DFT (r2SCAN) run on Cs2TeO3 in P3, Bi_Te, 1 out of 6 finished: net spin moment of the cell = 1 μB, largest spin moment on one atom = 0.236 μB
r2SCAN+D3(BJ) run on Ga3Se2S in P3m1, P substituting for S (site 2 of 2), 1 in 6 (remark: doubtful) finished: net spin moment of the cell = 0.125 μB, largest spin moment on one atom = 0.040 μB
DFT (r2SCAN) run on NaSrVF6 in P312, H_i^{×}, calculated in a cell of 27 atoms finished: net spin moment of the cell = 7 μB, largest spin moment on one atom = 2.169 μB
DFT (r2SCAN) run on CuTa2O6 in P-1, Ti_Ta, 1 out of 8 (remark: not the ground state; doubtful: two programs disagree under PBEsol) finished: net spin moment of the cell = 3 μB
DFT (r2SCAN) run on Cs3PS3 in R3m, Li_i^{×}, calculated in a cell of 56 atoms finished: net spin moment of the cell = 1 μB, largest spin moment on one atom = 0.313 μB
HISS run on SrLa2Ni9 in R-3m, neutral Ni vacancy (site 2 of 3), 36-atom cell (remark: doubtful) finished: net spin moment of the cell = 8.211 μB
DFT (r2SCAN) run on CaWO4 in I41/a, Sb substituting for W, 25% Sb finished: net spin moment of the cell = 1 μB, largest spin moment on one atom = 0.239 μB
DFT (r2SCAN) run on Si2N2O in Cmc21, W substituting for Si, 1 in 24 finished: net spin moment of the cell = 2 μB